DFT results

| compound | symmetry | system | functional | remark | result |
|---|---|---|---|---|---|
| ordered LuTe0.5S0.5 | R3m, #160 | - | r2SCAN meta-GGA | - | S-wave velocity of the polycrystalline material 2.403 km/s; Debye characteristic temperature from elastic data 279.1 K; average v_F 3.703 10⁵ m/s |
| NaOTl | Pmmn, #59 | - | HSE06 hybrid DFT | doubtful: it relaxed to a cell whose proportions differ from the given one's by over 8% | S-wave velocity of the polycrystalline material 1.395 km/s; Debye characteristic temperature from elastic data 166.8 K |
| Fe2CuCo2NiGa2 | P-4m2 | - | DFT (PBEsol) | - | S-wave velocity of the polycrystalline material 2.714 km/s; Debye characteristic temperature from elastic data 403.6 K |
| As4BeMgPbSn | C2, #5 | C2 ordering | MACE-MPA-0 (machine-learned potential) | - | S-wave velocity of the polycrystalline material 1.941 km/s; Debye characteristic temperature from elastic data 219.2 K |
| Ba2O4V | I4/mmm, #139 | - | DFT (PBEsol) | - | S-wave velocity of the polycrystalline material 2.953 km/s; Debye characteristic temperature from elastic data 403.3 K |
| PbPt6Ta | Amm2, #38 | - | PET-OMat-S (machine-learned potential) | - | S-wave velocity of the polycrystalline material 1.581 km/s; Debye characteristic temperature from elastic data 207.1 K |
| Ag6CaSb2 | P4/mmm, #123 | - | HSE06 hybrid DFT | doubtful | S-wave velocity of the polycrystalline material 1.442 km/s; Debye characteristic temperature from elastic data 172.9 K |
| BaO6SrTaZr | P4_2/mmc, #131 | - | SevenNet-0 (machine-learned potential) | - | S-wave velocity of the polycrystalline material 3.190 km/s; Debye characteristic temperature from elastic data 435.9 K |
| AgCo4Ni | P-6m2, #187 | - | DFT (PBEsol) | - | S-wave velocity of the polycrystalline material 2.975 km/s; Debye characteristic temperature from elastic data 438.2 K |
| Ge2Sn | C222_1, #20 | - | r2SCAN meta-GGA | - | S-wave velocity of the polycrystalline material 2.600 km/s; Debye characteristic temperature from elastic data 294.9 K |
| Mn5Mo2 | I4/mmm | - | DFT (PBEsol) | doubtful | S-wave velocity of the polycrystalline material 2.855 km/s; Debye characteristic temperature from elastic data 411.5 K |
| ZnAuAg3 | P1 | - | PET-MAD-S 1.6 (machine-learned potential) | - | S-wave velocity of the polycrystalline material 1.422 km/s; Debye characteristic temperature from elastic data 186.6 K |
| K2LiMnH6 | P-3m1 | - | DFT (PBEsol) | - | S-wave velocity of the polycrystalline material 2.422 km/s; Debye characteristic temperature from elastic data 338.2 K |
| TaCu | Cmcm | - | HSE03 | - | S-wave velocity of the polycrystalline material 1.890 km/s; Debye characteristic temperature from elastic data 257.0 K |
| Co6NiRu | P4/mmm, #123 | - | r2SCAN meta-GGA | - | S-wave velocity of the polycrystalline material 3.000 km/s; Debye characteristic temperature from elastic data 445.4 K |
| perovskite NNbO2Sr | - | - | r2SCAN meta-GGA | - | S-wave velocity of the polycrystalline material 4.577 km/s; Debye characteristic temperature from elastic data 641.8 K |